Calculated properties

* the transition state for diffusion of N into the Pt(111) surface, the most weakly bound atom of an adsorbed layer of 10.6 N atoms/nm² (5 per cell), with the others left on the surface, between its most stable site up to 2.15 Å deep and that 2.15 to 4.3 Å deep: rev-vdW-DF2 largest atomic displacement in the host lattice caused by all the cell's nitrogen atoms together 1.11 Å, substrate deformation energy per supercell caused by all its N atoms 2.80 eV
* V_O–NH complex near the o-Hf$_{0.5}$Zr$_{0.5}$O$_2$(100)/a-SiO$_2$ interface, 0.3 Å into the orthorhombic Hf0.5Zr0.5O2 from interface 1: HSE06 hybrid DFT (remark: one site in one model; a metastable level; a nearby site is lower; a lower state of another sort isn't counted; includes a wider rearrangement of the stack; its depth differs with its charge; this method missed its lab check) position of the +2/+1 level above the valence-band top of orthorhombic Hf$_{0.5}$Zr$_{0.5}$O$_2$ 2.05 eV
* thermal ALD of Mo on Mo(111) from Mo(CH2CHCH2)Cp(CO)2, then O3, then H2, doses: 10 Pa for 2 s then 100 Pa for 10 s then 100 Pa for 10 s, with 5 s purges: a mean-field microkinetic model on optB88-vdW//rev-vdW-DF2 (worse than guessing on published processes) (remark: this model missed its lab check; the precursor already loosens a ligand as it lands; the model has no sink for the precursor's carbon, so any that stays limits growth; saturation is unsure, as dense layers rebuild the surface) lower bound of the atomic layer deposition temperature window, scanned over 50–400 °C 350 °C
* monoclinic ZrO$_2$, calcium-vacancy pair ($\mathrm{Ca_{Zr}}$–$\mathrm{V_{O}}$), charge -1, spin 1/2, on the O site with 3 Zr at a mean 2.09 Å, about C1 symmetry, nucleus: Zr with 6 O at 2.05 to 2.27 Å, 3.48 Å from the atom with the most spin: DD-PBE0 on HSE06 geometries (remark: hardly checked against measurements for such a metal; much of the isotropic part may be the PAW potential's error; the isotropic part is numerically unsure by about 3 MHz; the orbital term is left out, and may be large; the isotropic part lacks core polarization) isotropic component of the ⁹¹Zr hyperfine tensor -44.3 MHz
* rock-salt MgO with 2 Al and 2 Li on Mg sites in a 16-formula-unit supercell, lowest arrangement found, stress-free, space group P4/mmm: HSE06 on r2SCAN+rVV10 geometries (remark: not checked against measurements) theoretical band gap E$_g$ 6.99 eV
* gas-phase dissociative ionization e⁻ + Mg(OH)(dmap) → Mg(dmap)⁺ + OH + 2 e⁻, dmap: 1-dimethylamino-2-propoxo: B2GP-PLYP-D3(BJ)//ωB97X-D3(BJ) (remark: not checked against measurements) thermochemical onset at 0 K 10.75 eV
* an adlayer of CoCp on Co/Si-terminated CoSi2(110), 1.62 nm² cell: rev-vdW-DF2 (remark: not checked against measurements) ΔE$_f$ per adsorbate at 0.6 nm^-2 vs. Co(s), CH$_4$(g), H$_2$(g), mean 4.24 eV, ΔE$_f$ per adsorbate at 1.2 nm^-2 vs. Co(s), CH$_4$(g), H$_2$(g), mean 4.22 eV, ΔE$_f$ per adsorbate at 1.9 nm^-2 vs. Co(s), CH$_4$(g), H$_2$(g), mean 4.24 eV, ΔE$_f$ per adsorbate at 2.5 nm^-2 vs. Co(s), CH$_4$(g), H$_2$(g), mean 4.24 eV, ΔE$_f$ per adsorbate at 3.1 nm^-2 vs. Co(s), CH$_4$(g), H$_2$(g), mean 4.67 eV, ΔE$_f$ per adsorbate at 3.7 nm^-2 vs. Co(s), CH$_4$(g), H$_2$(g), mean 4.91 eV
* P6_3mc InN with a substitutional Se_N concentration of 4.5×10²⁰ cm⁻³ (1.39% of N sites), periodic array of neutral dopants, at the undoped r2SCAN lattice, no spin-orbit coupling: r2SCAN meta-GGA (remark: not checked against measurements) E$_F$ − E$_C$ (rigid-band approximation, undoped host at the same electron concentration) 1.253 eV, density of states at E$_F$ with the host bands unperturbed and E$_F$ shifted to give the same electron concentration 1.1e+21 per eV per cm³
* β-Si$_3$N$_4$, boron-hafnium pair ($\mathrm{B_{Si}}$–$\mathrm{Hf_{Si}}$), in its lowest form at each charge: r2SCAN meta-GGA (remark: not checked against measurements) minimum eigenvalue of the elastic dipole tensor P(q = -1), electron chemical potential at the VBM (positive for a defect that expands the host) 0.5 eV, P$_2$ (principal elastic dipole components ordered P$_1$ ≤ P$_2$ ≤ P$_3$, positive = expansive), q = -1, E$_F$ = E$_{VBM}$ 11.2 eV, highest elastic dipole principal value for the defect with charge -1, Fermi level at the top of the valence band (expansion positive) 12.2 eV
* MgO, boron-boron pair ($\mathrm{B_{Mg}}$–$\mathrm{B_{Mg}}$), charge +1, spin 1/2, about C2 symmetry, nucleus: O with 1 B at 1.49 Å and 5 Mg at 2.10 to 2.38 Å, 1.49 Å from the atom with the most spin, mean of 2 alike: HSE06 hybrid DFT (remark: this charge is never the stable one) ¹⁷O HFC principal value A$_{ii}$ (lowest in magnitude) -12.8 MHz, oxygen-17 hyperfine interaction tensor eigenvalue with the middle absolute value -12.9 MHz, ¹⁷O principal hyperfine coupling constant (largest in magnitude) -41.8 MHz, core contribution to the ¹⁷O Fermi contact term 7.08 MHz
* CH$_3$CH(CH$_3$)OH(ads) → CH$_3$CH(CH$_3$)O(ads) + H(ads) on Ru(0001) at a CH$_2$CHCH$_2$ precoverage of 2.9 nm⁻², 1.02 nm² cell: r2SCAN+rVV10//rev-vdW-DF2 (remark: the same calculation in rev-vdW-DF2 missed its lab check on clean surfaces' barriers; any barrier to entering the layer is left out) transition-state energy relative to the gas-phase reactant -0.36 eV
* (B, La) co-doped layered hexagonal AlN with 4.17% B and 4.17% La on the cation sites, layers held flat, stress-free, one quasi-random Al44B2La2N48 cell: DFT-LDA (remark: not checked against measurements) energy relative to the wurtzite phase 267.0 meV per formula unit